{"compound": "cubic TiN", "space_group": "Fm-3m", "system": "self-supporting film (orientation (110), thickness 1.2 nm), 8 monolayers, 300 K, transport along [1-10]", "method": "DFT-r2SCAN", "remark": "not checked against measurements", "Sharvin conductance per unit width [G₀/nm]": 11.9, "Sharvin conductance per unit area [×10¹⁵ S/m²]": 0.771, "ballistic conductance per unit area relative to bulk": 0.614, "σ/σ_bulk (same constant τ)": 0.326}